{"formula": "(11-20)-oriented YCuSe2 surface", "sg": "P3m1", "case": "film thickness 4.0 Å", "xc": "r²SCAN", "ionization potential [eV]": 5.19}
{"formula": "Y3RhPd2Sn3", "sg": "P-62m", "xc": "r²SCAN+SOC", "density of states N(E) averaged over approximately E_F ± 0.2 eV [states/eV per atom]": 0.419}
{"formula": "HfSHBr", "sg": "R3m", "case": "two-dimensional structure, 2-layer stack", "xc": "rev-vdW-DF2", "remark": "doubtful", "ionization potential [eV]": 6.83}
{"formula": "Cu3ZnAl2", "sg": "Imma", "case": "(001) surface, 18.8 Å film", "xc": "r²SCAN+rVV10", "remark": "doubtful", "E_vac − E_F [eV]": 4.83}
{"formula": "IrCoNi2Al4", "sg": "R-3m", "xc": "PBEsol+DMFT", "highest long-lived on-site d-electron moment in the paramagnetic (PM) phase [μ_B]": 0.381, "largest instantaneous d-electron local moment [μ_B]": 1.346}
{"formula": "Ga3SeS2", "sg": "Cm", "xc": "TM", "harmonic average of the effective mass of holes over crystal directions [m_e]": 0.413}
{"formula": "Ba2Sr2RhAu", "sg": "P-4m2", "xc": "PET-OMat-S (machine-learned potential)", "ΔH_f [eV/atom]": -0.33}
{"formula": "MgRh2PtB", "sg": "P4/mmm", "case": "neutral Rh vacancy, supercell size: 30 atoms, reference: pure elements", "xc": "SOGGA11", "remark": "doubtful: it includes the strain energy of another functional's geometry", "energy of formation [eV]": 0.66}
{"formula": "IrSbTe", "sg": "P213", "xc": "vdW-DF-cx", "remark": "doubtful: it includes the strain energy of another functional's geometry", "ΔH_f [eV/atom]": -0.38}
{"formula": "MoVTe4", "sg": "P-3m1", "case": "neutral Te vacancy (site 4 of 4), supercell of 36 atoms", "xc": "HSE", "calculated largest energy gap near the Fermi level [eV]": 0.273, "calculated HOMO-LUMO gap [eV]": 0.273, "total spin moment per cell [μ_B]": 8, "largest atomic spin magnetic moment [μ_B]": 1.509}
{"formula": "SrTa4O11", "sg": "P6322", "case": "Y-for-Ta substitution (site 1 of 2), 1 out of 8", "xc": "r²SCAN+D3(BJ)", "remark": "doubtful: it includes the strain energy of another functional's geometry", "substitutional energy [eV]": 4.19}
{"formula": "Zn5SSe4", "sg": "I-4", "xc": "r²SCAN", "K_0 [GPa]": 68}